We ran SevenNet-l3i5 (machine-learned potential) on cubic LuCu₆N₈ (lutetium copper nitride) (Fm-3m) (remark: without LO-TO splitting) and found that its highest zone-center phonon frequency is 582 cm⁻¹.
We ran LDA on triclinic C₃H₆N₁₀Te₃ (P1) (under 2 GPa pressure) and found that its density of states within about 0.4 eV of the Fermi level is 0.143 states/eV per atom.
We ran GW (G₀W₀@HSE06) on rhombohedral B₇P₂AsSb₄ (R3m) and found that its calculated band gap is 1.1 eV.
We ran SevenNet-0 (machine-learned potential) on beta-lead(IV) oxide (P4₂/mnm) (sheared by +3% between the [001] and [110] axes) and found that its energy relative to the unstrained cell is 1.636 meV/atom and its shear stress is 1.198 GPa.
When rhombohedral AgRhSe₂ (silver rhodium selenide) (R-3m) is calculated with LDA, the formation energy is -0.1 eV per atom.
We ran HSE06 on tetragonal HgK₂SiTe₄ (P4/nbm) (P-42m-ordered, unlike-pair fraction 100%) and found that its calculated band gap is 1.4 eV.
We ran HSE06 on cubic intermetallic ZrRuCoAl (F-43m) (with the lattice vectors of ZrRuCoGa) and found that its net magnetic moment is 0.0 μB per atom.
We ran PBEsol on Ti2W7 (P-3m1) and found that its volume is 16 Å³ per atom.
When Nb5Ag3 (Cmm2) is calculated with MS0, the density of states within about 0.2 eV of the Fermi level is 0.793 states/eV per atom.
When orthorhombic LaAuTe₂ (lanthanum gold telluride) (Pnnm) is calculated with r2SCAN, the volume is 35 Å³ per atom.
When trigonal MgLaCu₂Sb₂ (magnesium lanthanum copper antimonide) (P-3m1) is calculated with PET-OMat-S (machine-learned potential), the shear modulus (Hill average) is 27.70 GPa, the Young's modulus (Hill average) is 73.26 GPa, the elastic constant C11 is 111.9 GPa, the elastic constant C12 is 59.89 GPa, the elastic constant C13 is 48.90 GPa and the elastic constant C33 is 87.20 GPa.
We ran HSE06+D3 on monoclinic C₂N₂O₆Se₂ (C2/c) (with the lattice vectors of C₂N₂O₆S₂) and found that its calculated band gap is 4.9 eV.
When tetragonal AuGaS₂ (gold gallium sulfide) (I-42d) is calculated with PET-OMat-S (machine-learned potential), the volume is 22 Å³ per atom.
When hexagonal CsAcS₂ (cesium actinium sulfide) (P6₃/mmc) is calculated with r2SCAN, the calculated band gap is 3.2 eV.
When tetragonal InNa₂BO₄ (I-4) is calculated with PBEsol, the volume is 12 Å³ per atom.
We ran MACE-MPA-0 (machine-learned potential) on trigonal PtBaTeO₆ (P312) and found that its volume is 16 Å³ per atom.
We ran PET-MAD-S 1.6 (machine-learned potential) on ScPt2Cd (P4/mmm) and found that its formation energy is -0.9 eV per atom.
We ran MS0 on triclinic AlGaCdSe₃Te (P1) and found that its hole mass (harmonic mean over directions) is 0.425 m_e.
When rhombohedral ordered VSe₁.₅Te₀.₅ (R3m) (with the lattice vectors of Mo₂Se₃Te) is calculated with optB88-vdW, the net magnetic moment is 0.3 μB per atom.
When orthorhombic Nb₅Sb (niobium antimonide) (Cmmm) is calculated with r2SCAN, the density of states within about 0.2 eV of the Fermi level is 0.760 states/eV per atom.
When cubic Pb₄Po₃Te (Pm-3m) is calculated with mBEEF, the calculated smallest direct gap is 0.278 eV.
When trigonal Mn₆CN₂ (P-31m) (under 5 GPa pressure) is calculated with PET-OMat-S (machine-learned potential), the volume is 9 Å³ per atom.
We ran PET-MAD-S 1.6 (machine-learned potential) on WCrNi (Imma) (-2% biaxial strain in the (010) plane) and found that its volume is 12 Å³ per atom.
When tetragonal Ce₂FeNiN (cerium iron nickel nitride) (P4/mmm) is calculated with PBEsol (remark: without LO-TO splitting), the highest zone-center phonon frequency is 894 cm⁻¹.